DFT results

Rb2CuNi3F12 [R-3m] was studied in r2SCAN+U, where its formation enthalpy equals -2.3 eV/atom.

hexagonal K5Pu3O12 [P-62m, #189] was studied in DFT (r2SCAN), where its formation enthalpy equals -2.5 eV/atom.